Computed values

YZn12 on 6H-SiC(0001) was studied in r2SCAN with HSE06 band edges (remark: this method failed its lab check), where its electron barrier equals 1.17 eV and its hole barrier equals 1.74 eV.

Within r2SCAN, Sc3Si5(11-20)/Si(001), F interstitial at the interface (2D concentration of 1.12×10¹⁴ atoms per cm²) (remark: another sort of site lies lower; an idealized interface; this method failed its lab check) is found to have a segregation energy (from the interior of Si) of -2.30 eV, a segregation energy (from the interior of Sc3Si5) of -0.61 eV, a partition energy (inside Sc3Si5 less inside Si) of -1.69 eV and a shift of the electron barrier (doped less clean) of 0.10 eV.